Simulation summary

A surface Si atom (bonded to 2 Si, and to F and N of the adsorbate; 0.5 Å above the adsorbate-free surface's top heavy atom) beside reacted NF3 (split into F2N (on Si) and F (on Si)) on Si(111), with one H on each top Si atom (coverage 0.87 per nm²) was studied in HSE06 ΔSCF on r²SCAN+rVV10 geometries (remark: other products may be lower), where its core-level Si 2p3/2 binding energy (from the vacuum level of the adsorbate-free surface, calibrated to one measured line) equals 105.84 eV and its core-level Si 2p3/2 binding-energy shift (relative to the substrate's own line) equals 1.78 eV.